Calculated properties

Task: estimate the DFT (r2SCAN) result for Cr2AlC MAX phase [P63/mmc].
Answer: formation energy from the elements -0.13 eV atom⁻¹

Task: estimate the DFT (r2SCAN) result for Sn4CaTe5 [I4/mmm].
Answer: formation energy from the elements -0.59 eV atom⁻¹

Q: What does DFT (r2SCAN) give for AuHf15Ge16 [Cm] (no spin)?
A: The formation energy from the elements is -0.59 eV atom⁻¹.

Experimentally, SiSe2 (phase not stated) has a formation enthalpy of -177.6 kJ/mol (single crystal, 298.15 K, fluorine combustion calorimetry).
Q: What does r2SCAN+rVV10 give for silicon diselenide [I-42d]?
A: The formation energy from the elements is -0.50 eV atom⁻¹.

Q: What does r2SCAN+rVV10 give for AlGa10ZnZr4 [Pmm2]?
A: The formation energy from the elements is -0.53 eV atom⁻¹.

Task: estimate the HSE06+D3 result for MgAl2Se4 [R-3m].
Answer: formation energy from the elements -1.10 eV atom⁻¹

Task: estimate the hybrid DFT (HSE06) result for Cr2Mg28BiCaO32 [Cm].
Answer: formation energy from the elements -2.56 eV atom⁻¹

Task: estimate the DFT (r2SCAN) result for GeSiO4 [P3_121].
Answer: formation energy from the elements -2.38 eV atom⁻¹

Task: estimate the DFT (r2SCAN) result for V8Y7AsO32 [I-4].
Answer: formation energy from the elements -3.07 eV atom⁻¹

Task: estimate the HSE06+D3 result for Zn2CdMgTe4 [I-42m].
Answer: formation energy from the elements -0.61 eV atom⁻¹

Q: What does r2SCANh give for TiMg4N4 [P-1]?
A: The formation energy from the elements is -1.19 eV atom⁻¹.

Q: What does hybrid DFT (HSE06) give for Cu15Sr8TlO16 [C2] (no spin)?
A: The formation energy from the elements is -1.41 eV atom⁻¹.